{"compound": "polar Pca2_1 Hf0.5Zr0.5O2(001) slab between the N faces of two MoN(0001) electrodes shorted together", "system": "idealized single-domain stack with sharp interfaces, ordered alloy film of 8 cation planes, its in-plane lattice imposed on MoN (NiAs prototype), polarization taken as the change from cubic fluorite", "method": "self-consistent HSE06 on r2SCAN+rVV10 geometries", "remark": "the same calculation in HSE06 missed its lab check; the electrode is strained by up to 8.1%; an electrode reconstructed; a hybrid is unreliable in the metal", "hole barrier (interface that the polarization points toward) [eV]": 2.07}
{"compound": "a shorted capacitor of polar (Pca21) HfO2 (001) between N-ended NbN(111) electrodes", "system": "8 cation planes thick, rock-salt NbN strained to fit the film, abrupt single-domain model, polarization counted from cubic fluorite", "method": "TASK on r2SCAN+rVV10 geometries", "remark": "the same calculation in HSE06 missed its lab check; an electrode reconstructed", "hole barrier (interface that the polarization points toward) [eV]": 0.88}